First-principles data

| formula | symmetry | theory | remark | result |
|---|---|---|---|---|
| Cr<sub>2</sub>NiIr<sub>9</sub> | P4/mmm, No. 123 | DFT-r2SCAN | - | states at the Fermi level per eV per atom of its element (Cr 3d) 0.64; states at the Fermi level per eV per atom of its element (Ni 3d) 0.97; states at the Fermi level per eV per atom of its element (Ir 5d) 0.75 |
| CaYSe<sub>2</sub>F | P4/nmm, No. 129 | DFT-HSE06 | - | theoretical least direct gap 0.64 eV; theoretical band gap with spin-orbit coupling 0.48 eV; theoretical least direct gap with spin-orbit coupling 0.52 eV |
| Ce(HCO<sub>2</sub>)<sub>3</sub> | R3m, No. 160 | r²SCAN+U | - | mean Bader basin volume (Ce) 17.4 Å³; mean Bader basin volume (H) 4.8 Å³; mean Bader basin volume (C) 5.9 Å³; mean Bader basin volume (O) 14.4 Å³ |
| C<sub>2</sub>H<sub>9</sub>B<sub>7</sub>Sb<sub>2</sub> | Pna2<sub>1</sub>, No. 33 | r²SCAN+rVV10 | - | theoretical least direct gap with spin-orbit coupling 2.59 eV |
| Au<sub>3</sub>InGaSn | P2<sub>1</sub>/m, No. 11 | DFT-r2SCAN | - | electrons per atom (filled shells, Au 5d) 9.6; band centre from the Fermi level (filled shells, Au 5d) -5.16 eV; electrons per atom (filled shells, In 5s) 1.4; band centre from the Fermi level (filled shells, In 5s) -5.27 eV; electrons per atom (filled shells, In 5p) 2.0; band centre from the Fermi level (filled shells, In 5p) -3.81 eV |
| NaAg2F3 | Pmmn | DFT-r2SCAN | - | theoretical band gap 0.81 eV |
| LiAgPa<sub>2</sub>O<sub>6</sub> | R3, No. 146 | DFT-r2SCAN | - | electrons per atom (filled shells, Ag 4d) 9.8; band centre from the valence band top (filled shells, Ag 4d) -1.72 eV; electrons per atom (filled shells, Pa 6d) 1.6; band centre from the valence band top (filled shells, Pa 6d) -3.49 eV; electrons per atom (filled shells, Pa 5f) 1.5; band centre from the valence band top (filled shells, Pa 5f) -2.08 eV |
| EuAgAs | P6<sub>3</sub>/mmc, No. 194 | DFT-r2SCAN | - | absorption of a small sphere in water (400 to 700 nm) 8.6 μm²/μm³; absorption of a small sphere in water (700 to 1350 nm) 3.5 μm²/μm³ |
| V4Co2C | Fd-3m | DFT-r2SCAN | - | formation energy -0.31 eV per atom |
| CaGaP | Pnma | DFT-r2SCAN | - | mean Bader basin volume (Ca) 14.0 Å³; mean Bader basin volume (Ga) 19.5 Å³; mean Bader basin volume (P) 31.6 Å³ |
| C<sub>6</sub>H<sub>8</sub>CdN<sub>10</sub>O<sub>2</sub> | Fdd2, No. 43 | r²SCAN+SOC | - | valence spin splitting 0.00 meV; conduction spin splitting 0.00 meV |
| La<sub>5</sub>Mg<sub>8</sub>Sn<sub>8</sub> | C2/m, No. 12 | DFT-r2SCAN | - | resistivity times mean free path along worst axis 126 ×10⁻¹⁶ Ω m² |
| MnSb2N4H8S4 | C2/c | r²SCAN+rVV10 | - | mean Bader charge (Mn) 1.41 e; mean Bader charge (Sb) 1.22 e; mean Bader charge (N) -0.82 e; mean Bader charge (H) 0.41 e; mean Bader charge (S) -0.96 e |
| Li<sub>2</sub>Sr<sub>2</sub>ZrS<sub>5</sub> | C2/m, No. 12 | DFT-r2SCAN | - | field gradient Vzz (Li) 0.133 ×10²¹ V/m²; field gradient's asymmetry (Li) 0.76; quadrupole coupling size (Li) 0.129 MHz; highest NQR line (Li) 0.070 MHz; field gradient Vzz (Sr) 4.52 ×10²¹ V/m²; field gradient's asymmetry (Sr) 0.25 |
| parawollastonite (CaSiO3) | P21/c | DFT-r2SCAN | - | hole mass (along b) 9.5 m_e; hole mass (normal to the ab plane) 18 m_e |
| AgPb(BF4)F2 | P1 | r²SCAN shifted to the HSE06 gap+SOC | - | refractive index at long wavelengths 1.60; electronic permittivity 2.56; refractive index at 589 nm 1.62; birefringence at long wavelengths 0.039; birefringence at 589 nm 0.045; Abbe number 42 |
| CeEuAgSi<sub>3</sub> | Fmmm, No. 69 | DFT-r2SCAN | - | nearest neighbours (Si–Si) 2.34 Å; nearest neighbours (Ag–Si) 2.47 Å; nearest neighbours (Ce–Si) 3.15 Å; nearest neighbours (Eu–Ag) 3.24 Å |
| ScTa<sub>5</sub>C<sub>6</sub> | C2/m, No. 12 | DFT-r2SCAN | - | elastic constant (C11) 607 GPa; elastic constant (C12) 149 GPa; elastic constant (C13) 176 GPa; elastic constant (C22) 610 GPa; elastic constant (C23) 180 GPa; elastic constant (C33) 577 GPa |
| CaGa<sub>2</sub>(SeO<sub>3</sub>)<sub>4</sub> | P-1, No. 2 | DFT-r2SCAN | - | elastic constant (C24) 8.2 GPa; elastic constant (C25) -6.4 GPa; elastic constant (C26) 4.1 GPa; elastic constant (C34) 8.2 GPa; elastic constant (C35) 2.6 GPa; elastic constant (C36) 8.2 GPa |
| Y<sub>5</sub>Sc<sub>5</sub>Sn<sub>6</sub> | Amm2, No. 38 | DFT-r2SCAN | - | formation energy -0.82 eV per atom |
| Ba<sub>3</sub>Ir<sub>2</sub>Sn<sub>4</sub> | C2/m, No. 12 | DFT-r2SCAN | - | resistivity times mean free path along worst axis 59.6 ×10⁻¹⁶ Ω m² |
| Na<sub>2</sub>RuO<sub>3</sub> | C2/c, No. 15 | DFT-r2SCAN | - | nearest neighbours (Ru–O) 2.00 Å; nearest neighbours (Na–O) 2.25 Å |
| TlBa<sub>3</sub>IrO<sub>6</sub> | R-3c, No. 167 | DFT-r2SCAN | - | electrons per atom (filled shells, Tl 6s) 1.1; band centre from the valence band top (filled shells, Tl 6s) -5.89 eV; electrons per atom (filled shells, Tl 6p) 0.8; band centre from the valence band top (filled shells, Tl 6p) -3.59 eV; electrons per atom (filled shells, Ba 5p) 5.9; band centre from the valence band top (filled shells, Ba 5p) -12.39 eV |
| LiHgPO4 | I-4 | r²SCAN shifted to the HSE06 gap | - | refractive index at 589 nm (across c) 1.77; refractive index at 589 nm (along c) 1.74 |
| Ba<sub>2</sub>LuPaO<sub>6</sub> | Fm-3m, No. 225 | DFT-r2SCAN | - | formation energy -3.63 eV per atom |
| ZnFeRhO4 | Imma | r²SCAN+U shifted to the HSE06 gap | - | refractive index at 589 nm (along a) 2.47; refractive index at 589 nm (along b) 2.51; refractive index at 589 nm (along c) 2.46 |
| U<sub>2</sub>S<sub>3</sub>I<sub>2</sub> | C2/m, No. 12 | r²SCAN+rVV10 | - | hole mass (along b) 0.65 m_e; hole mass (at 15° from [101]) 5.3 m_e; hole mass (at 4° from [10−1]) 12 m_e |
| Sr<sub>2</sub>MgPd<sub>3</sub>Sn<sub>4</sub> | P-4m2, No. 115 | DFT-r2SCAN | - | plasma frequency 4.81 eV; rms Fermi velocity 6.87 ×10⁵ m/s; resistivity times mean free path 15.1 ×10⁻¹⁶ Ω m²; lowest plasma frequency 3.86 eV; highest plasma frequency 5.22 eV; resistivity times mean free path along best axis 12.6 ×10⁻¹⁶ Ω m² |
| Rb<sub>2</sub>Tl<sub>2</sub>GeO<sub>4</sub> | P2<sub>1</sub>/m, No. 11 | r²SCAN+rVV10 | - | nearest neighbours (Ge–O) 1.74 Å; nearest neighbours (Tl–O) 2.34 Å; nearest neighbours (Rb–O) 2.67 Å |
| Mn4As6S3 | R3m | DFT-r2SCAN | - | states at the Fermi level 0.29 per eV per atom |
| GdTb(PO<sub>4</sub>)<sub>2</sub> | I-4m2, No. 119 | DFT-HSE06 | 4f levels left out | theoretical least direct gap 7.82 eV |
| Cs<sub>3</sub>Ag<sub>2</sub>CuF<sub>9</sub> | C2/m, No. 12 | r²SCAN+U | - | net magnetic moment 0.00 μB per atom |